Ca2AlSbO6 [P21/c, no. 14] was studied in r2SCAN meta-GGA, where its bulk/shear modulus ratio equals 1.72, its longitudinal elastic wave velocity (v_l) equals 8.14 km/s, its transverse elastic wave velocity v_t equals 4.66 km/s, its average acoustic velocity equals 5.17 km/s, its Debye temperature (Θ_D) equals 692 K and its lower limit of lattice thermal conductivity equals 2.0 W m-1 K-1. Within r2SCAN meta-GGA, Cr3MnRh4 [I4/mmm] (remark: metallic, and in good metals electrons carry most of the heat) is found to have a bulk/shear modulus ratio of 1.89, a longitudinal elastic wave velocity (v_l) of 5.73 km/s, a transverse elastic wave velocity v_t of 3.19 km/s, an average acoustic velocity of 3.55 km/s, a Debye temperature (Θ_D) of 443 K and a lower limit of lattice thermal conductivity of 1.2 W m-1 K-1. ordered Mg0.5Hg0.5Se [I-42d, no. 122] was studied in r²SCAN+rVV10, where its bulk/shear modulus ratio equals 3.51, its longitudinal elastic wave velocity (v_l) equals 3.50 km/s, its transverse elastic wave velocity v_t equals 1.59 km/s, its average acoustic velocity equals 1.79 km/s, its Debye temperature (Θ_D) equals 177 K and its lower limit of lattice thermal conductivity equals 0.41 W m-1 K-1. ordered Hf0.5Zr1.5Sb [P-4m2, no. 115] was studied in r2SCAN meta-GGA (remark: metallic, and in good metals electrons carry most of the heat), where its bulk/shear modulus ratio equals 3.67, its longitudinal elastic wave velocity (v_l) equals 4.31 km/s, its transverse elastic wave velocity v_t equals 1.93 km/s, its average acoustic velocity equals 2.18 km/s, its Debye temperature (Θ_D) equals 230 K and its lower limit of lattice thermal conductivity equals 0.57 W m-1 K-1. Within r2SCAN meta-GGA, BaSr4In2 [R-3m, no. 166] (remark: metallic, and in good metals electrons carry most of the heat) is found to have a bulk/shear modulus ratio of 1.79, a longitudinal elastic wave velocity (v_l) of 2.99 km/s, a transverse elastic wave velocity v_t of 1.69 km/s, an average acoustic velocity of 1.88 km/s, a Debye temperature (Θ_D) of 161 K and a lower limit of lattice thermal conductivity of 0.29 W m-1 K-1. Within r2SCAN meta-GGA, FeCo4Zn [Cmmm, no. 65] (remark: metallic, and in good metals electrons carry most of the heat) is found to have a bulk/shear modulus ratio of 2.09, a longitudinal elastic wave velocity (v_l) of 5.80 km/s, a transverse elastic wave velocity v_t of 3.13 km/s, an average acoustic velocity of 3.50 km/s, a Debye temperature (Θ_D) of 463 K and a lower limit of lattice thermal conductivity of 1.3 W m-1 K-1. Within r²SCAN+U, CaTi2O4-type MgCr2O4 is found to have a bulk/shear modulus ratio of 1.93, a longitudinal elastic wave velocity (v_l) of 8.38 km/s, a transverse elastic wave velocity v_t of 4.64 km/s, an average acoustic velocity of 5.17 km/s, a Debye temperature (Θ_D) of 730 K and a lower limit of lattice thermal conductivity of 2.2 W m-1 K-1. Within r2SCAN meta-GGA, Mg4ZnO5 [C2/m] is found to have a bulk/shear modulus ratio of 1.43, a longitudinal elastic wave velocity (v_l) of 8.77 km/s, a transverse elastic wave velocity v_t of 5.27 km/s, an average acoustic velocity of 5.83 km/s, a Debye temperature (Θ_D) of 823 K and a lower limit of lattice thermal conductivity of 2.4 W m-1 K-1. Ba4Pt2Ga3 [C2/m, no. 12] was studied in r2SCAN meta-GGA (remark: metallic, and in good metals electrons carry most of the heat), where its bulk/shear modulus ratio equals 2.23, its longitudinal elastic wave velocity (v_l) equals 2.76 km/s, its transverse elastic wave velocity v_t equals 1.46 km/s, its average acoustic velocity equals 1.63 km/s, its Debye temperature (Θ_D) equals 156 K and its lower limit of lattice thermal conductivity equals 0.33 W m-1 K-1. Within r2SCAN meta-GGA, YScRh [Pnma, no. 62] (remark: metallic, and in good metals electrons carry most of the heat) is found to have a bulk/shear modulus ratio of 5.00, a longitudinal elastic wave velocity (v_l) of 4.17 km/s, a transverse elastic wave velocity v_t of 1.66 km/s, an average acoustic velocity of 1.88 km/s, a Debye temperature (Θ_D) of 199 K and a lower limit of lattice thermal conductivity of 0.53 W m-1 K-1. ScRhGa2 [Cmcm, no. 63] was studied in r2SCAN meta-GGA (remark: metallic, and in good metals electrons carry most of the heat), where its bulk/shear modulus ratio equals 3.90, its longitudinal elastic wave velocity (v_l) equals 4.81 km/s, its transverse elastic wave velocity v_t equals 2.10 km/s, its average acoustic velocity equals 2.37 km/s, its Debye temperature (Θ_D) equals 278 K and its lower limit of lattice thermal conductivity equals 0.77 W m-1 K-1. Within r²SCAN+U, Sr2VWO6 [C2/m, no. 12] is found to have a bulk/shear modulus ratio of 2.08, a longitudinal elastic wave velocity (v_l) of 6.45 km/s, a transverse elastic wave velocity v_t of 3.49 km/s, an average acoustic velocity of 3.89 km/s, a Debye temperature (Θ_D) of 502 K and a lower limit of lattice thermal conductivity of 1.4 W m-1 K-1. Within r2SCAN meta-GGA, Hf2FeIr2CuGa2 [P-4m2, no. 115] (remark: metallic, and in good metals electrons carry most of the heat) is found to have a bulk/shear modulus ratio of 3.70, a longitudinal elastic wave velocity (v_l) of 4.23 km/s, a transverse elastic wave velocity v_t of 1.89 km/s, an average acoustic velocity of 2.13 km/s, a Debye temperature (Θ_D) of 256 K and a lower limit of lattice thermal conductivity of 0.73 W m-1 K-1. Ti4AuIn [Cmmm] was studied in r2SCAN meta-GGA (remark: metallic, and in good metals electrons carry most of the heat), where its bulk/shear modulus ratio equals 2.71, its longitudinal elastic wave velocity (v_l) equals 4.83 km/s, its transverse elastic wave velocity v_t equals 2.40 km/s, its average acoustic velocity equals 2.69 km/s, its Debye temperature (Θ_D) equals 308 K and its lower limit of lattice thermal conductivity equals 0.79 W m-1 K-1. KBeAs [P-6m2, no. 187] was studied in r2SCAN meta-GGA, where its bulk/shear modulus ratio equals 1.30, its longitudinal elastic wave velocity (v_l) equals 5.38 km/s, its transverse elastic wave velocity v_t equals 3.32 km/s, its average acoustic velocity equals 3.66 km/s, its Debye temperature (Θ_D) equals 385 K and its lower limit of lattice thermal conductivity equals 0.83 W m-1 K-1. Within r2SCAN meta-GGA, YPt4Al3 [R-3m, no. 166] (remark: metallic, and in good metals electrons carry most of the heat) is found to have a bulk/shear modulus ratio of 2.16, a longitudinal elastic wave velocity (v_l) of 4.52 km/s, a transverse elastic wave velocity v_t of 2.42 km/s, an average acoustic velocity of 2.70 km/s, a Debye temperature (Θ_D) of 314 K and a lower limit of lattice thermal conductivity of 0.79 W m-1 K-1.